1. monoclinic HfO₂, Cu at the Hf position, charge -2, spin 1/2, about C1 symmetry, nucleus: O with 1 Cu at 1.96 Å and 3 Hf at 2.12 to 2.23 Å, 1.96 Å from the atom with the most spin: PBEsol on HSE06 geometries ¹⁷O isotropic hyperfine coupling constant -32.6 MHz, ¹⁷O anisotropic hfi parameter (A∥ − a)/2 -11.2 MHz, eQV_zz/h at the ¹⁷O nucleus -1.78 MHz, Voronoi spin population of the atom 0.066 electrons
2. alpha-quartz SiO₂, C–H defect pair (C_O–Hᵢ), charge 0, spin 1/2, about C1 symmetry, nucleus: O with 2 Si at 1.60 to 1.62 Å, 2.75 Å from the atom with the most spin: HSE ¹⁷O isotropic hyperfine coupling constant -10.9 MHz, ¹⁷O anisotropic hfi parameter (A∥ − a)/2 -3.19 MHz, eQV_zz/h at the ¹⁷O nucleus -5.04 MHz, η 0.24, Voronoi spin population of the atom 0.019 electrons, s contribution to the site's PAW-sphere spin magnetisation 0.001 electrons